Compound  System  Functional  Remark  Result
an extra Zn atom in amorphous Ti37Al27C36  relaxed from the largest voids, mean over sites  r2SCAN meta-GGA  this method missed its lab check; a learned potential made the glass; a lower path may be missing; the glass settled further at some sites; some hops end in hardly any well; single hops understate the barrier to diffusion  energy barrier of the most facile single hop 0.95 eV; formation energy of the saddle-point configuration of the lowest-barrier hop, with μ_Zn = E(bulk Zn) 1.35 eV
Si(CH3)4 + OH → Si(CH2)(CH3)3 + H2O (abstraction, gas phase)  -  PBE0-D3(BJ)//ωB97X-D3(BJ)  the same calculation in ωB97M-V missed its lab check on activation energies  enthalpic barrier at 298 K from infinitely separated reactants along the doublet reaction path -14.2 kJ mol⁻¹
one Cr adatom on freestanding perfect h-BN monolayer with the in-plane lattice expanded by 6% biaxially  adatom binding site, substrate supercell of 72 atoms  HSE06+rVV10 on r2SCAN+rVV10 geometries  -  HOMO energy relative to the vacuum level on the atom's side -3.96 eV; lowest unoccupied molecular orbital (LUMO) energy with respect to the vacuum on the atom's side of the sheet -1.73 eV
amorphous Al2O3 with 7.2 OH per nm²  WCl5 adsorbed on a full inhibitor layer of acetylacetone (enol) (bound by Hacac + OH* → C5H7O2* + H2O; 3.6 per nm²), less one molecule per cell,, 1.11 nm² cell  transition-state theory on r2SCAN+rVV10  not checked against measurements; one patch of a glass that a learned potential made; the slab has a lower form; with estimated vibrations  Arrhenius activation energy of molecular desorption at 400 °C 1.13 eV; log₁₀ of the Arrhenius prefactor for desorption of the intact molecule, in s⁻¹, at 400 °C 18.1; log10(k_des/s⁻¹) for molecular desorption at 250 °C 7.1; log10(k_des/s⁻¹) for molecular desorption at 400 °C 9.6; log10(k_des/s⁻¹) for molecular desorption at 550 °C 11.1
Cl at the Rh(111)/β-Si3N4(0001) coincidence interface  1 solute per 1.56 nm², 25:3 surface unit cell match, twist angle 30°, Si3N4 strain 2% and 2%  DFT (PBEsol)  not checked against measurements; an idealized interface, with no sites tried inside the Si3N4  E_seg at the most favorable segregation site, relative to a substitutional site in bulk Rh (negative if bound) -2.23 eV
acetic acid adsorbed on bare Si(100), with buckled dimers (p(2×2))  undissociated, 0.85 molecules/nm²  r2SCAN+rVV10  this method missed its lab check  adsorption energy (negative if bound) -1.60 eV
freestanding Hf0.5Zr0.5O2 membrane with (001) faces and 6 cation layers, derived from the polar oIII polymorph (Pca2_1)  polar along c, alternating Hf/Zr cation planes, 26 Å² surface cell with 2 O per face exchanged for 2 F each, faces named after the polarization direction as cut  r2SCAN+rVV10  not checked against measurements; the film left that phase as it relaxed, and what it became depends on the search  mean cation Bader charge QB in cation layer 1 from the positively polarised surface 2.77 e; mean cation Bader charge QB in cation layer 2 from the positively polarised surface 2.66 e; mean cation Bader charge QB in cation layer 3 from the positively polarised surface 2.66 e; mean cation Bader charge QB in cation layer 4 from the positively polarised surface 2.66 e; mean cation Bader charge QB in cation layer 5 from the positively polarised surface 2.66 e; mean cation Bader charge QB in cation layer 6 from the positively polarised surface 2.77 e
freestanding HfO2 membrane with (101) faces and 4 cation layers, derived from the polar oIII polymorph (Pca2_1)  P along c, adsorption of 1 OH⁻ on the P+ surface and 1 H⁺ on the P− surface per 36 Å²  r2SCAN+rVV10  not checked against measurements  effective coordination number in cation layer 1, counted from the positively polarized surface 5.3; effective coordination number in cation layer 2, counted from the positively polarized surface 6.8; effective coordination number in cation layer 3, counted from the positively polarized surface 6.6; effective coordination number in cation layer 4, counted from the positively polarized surface 5.1